| Compound | Space group | Functional | Unit-cell edge length a [Å] | Unit-cell edge length c [Å] | ρ_calc [g/cc] | ⟨d_NN⟩ [Å] | Shortest interatomic distance d_min [Å] | experiment |
|---|---|---|---|---|---|---|---|---|
| Sc2Al | P63/mmc | GGA-PBEsol | 4.849 | 6.085 | 3.133 | 2.881 | 2.800 | a = 4.888, c = 6.166 Å (Ni2In type, powder, X-ray diffraction) |